First-principles data

- rock-salt InSe (Fm-3m), +3% uniaxial strain along [001], other dimensions held: PET-OMAD-S (machine-learned potential) wavenumber of the lowest-lying optical phonon at the Brillouin zone centre (negative if imaginary) 60.22 cm⁻¹